Calculated properties

LAK + defect scattering theory predicts that N at a vacancy of Ni near Ni on Si's site in NiSi (space group Pnma) (remark: not checked against measurements; another form has nearly the same energy) has an average residual resistivity per at.% over crystal directions, dilute limit of 35.3 μΩ cm per at.%.
PBEsol + defect scattering theory gives the N–vacancy complex (N$_{\mathrm{i}}$–V$_{\mathrm{Al}}$) in Al$_8$Mo$_3$ (space group C2/m) (vacancy on the 4i Al site whose nearest neighbor is Mo at 2.55 Å, cell with β = 101°) (remark: not checked against measurements; only the initial slope, as a whole at.% may add far less) an average residual resistivity per at.% over crystal directions, dilute limit of 168 μΩ cm per at.%.
LAK + defect scattering theory gives interstitial N next to a vacancy of Os in OsAl (space group Pm-3m) (remark: not checked against measurements; spin-orbit coupling would change it) a Δρ$_0$/c in the dilute limit of 11.5 μΩ cm per at.%.
PBEsol + defect scattering theory predicts that interstitial N next to a vacancy of Al in Os2Al3 (space group I4/mmm) (vacancy on the 2a Al site) (remark: not checked against measurements; spin-orbit coupling would change it; only metastable, as the same atoms are lower as a pair) has an average residual resistivity per at.% over crystal directions, dilute limit of 75.2 μΩ cm per at.%.
LAK + defect scattering theory gives the N–vacancy complex (N$_{\mathrm{i}}$–V$_{\mathrm{Ru}}$) in Ru (space group P6$_3$/mmc) an average residual resistivity per at.% over crystal directions, dilute limit of 9.90 μΩ cm per at.%.
PBEsol + defect scattering theory gives the rearranged defect that started as C on the Pt site in Pt$_2$Si (space group I4/mmm) (remark: not checked against measurements; a host atom left its site as it relaxed) an average residual resistivity per at.% over crystal directions, dilute limit of 20.7 μΩ cm per at.%.
LAK + defect scattering theory gives the rearranged defect that replaces one Al with O in Al$_3$Ni (space group Pnma) (remark: not checked against measurements) an average residual resistivity per at.% over crystal directions, dilute limit of 51.5 μΩ cm per at.%.
r2SCAN + defect scattering theory gives the B–vacancy complex (B$_{\mathrm{i}}$–V$_{\mathrm{Al}}$) in Al (space group Fm$\bar{3}$m) a Δρ$_0$/c in the dilute limit of 3.96 μΩ cm per at.%.
r2SCAN + defect scattering theory gives the B–vacancy complex (B$_{\mathrm{i}}$–V$_{\mathrm{Nb}}$) in NbSi$_2$ (space group P6$_2$22) (in a hole beside the vacant site) (remark: not checked against measurements) an average residual resistivity per at.% over crystal directions, dilute limit of 80.6 μΩ cm per at.%, a specific residual resistivity along the a axis (dilute limit) of 98.4 μΩ cm per at.% and a c-axis residual resistivity per atomic percent in the dilute limit of 44.8 μΩ cm per at.%.
RPBE + defect scattering theory gives the N–vacancy complex (N$_{\mathrm{i}}$–V$_{\mathrm{Al}}$) in Al$_3$Ta (space group I4/mmm) (vacancy on the 2b Al site, D022 structure) (remark: not checked against measurements; only the initial slope, as a whole at.% may add far less; may not be converged with the cell's size; spin-orbit coupling would change it) an average residual resistivity per at.% over crystal directions, dilute limit of 64.8 μΩ cm per at.%.
PBEsol + defect scattering theory predicts that the rearranged defect that started as C on the Al site in Al$_2$Ti (space group Cmmm) (begun on the 2b Al site, with the a axis shorter than b) (remark: not checked against measurements; a host atom left its site as it relaxed) has an average residual resistivity per at.% over crystal directions, dilute limit of 69.9 μΩ cm per at.%.
RPBE + defect scattering theory predicts that interstitial N next to a vacancy of Ti in Ti5Si3 (space group P63/mcm) (vacancy on the 6g Ti site, in a hole beside the vacant site) (remark: not checked against measurements; only the initial slope, as a whole at.% may add far less; probably only metastable against splitting into two defects) has an average residual resistivity per at.% over crystal directions, dilute limit of 87.3 μΩ cm per at.%.